C interstitial at the asymmetric 64° (8 -9 1 12)/(3 2 -5 -18) grain boundary in hcp Ru, site ranked 101 of 106 from the most stable by a learned potential, 0.8 solute atoms per nm² by r²SCAN (remark: not checked against measurements) -> segregation energy relative to the most stable bulk Ru site (negative = bound) 0.72 eV